* V_O + S near the interface of m-HfO₂(001) on amorphous SiO₂, located in the monoclinic-phase HfO₂, 0.7 Å off interface #1: hybrid DFT (HSE06) (remark: one site in one model; the passivant doesn't stay bonded at the defect; this method missed its lab check) isotropic S-33 hyperfine coupling constant of the atom with the largest spin density, charge state +5 38.0 MHz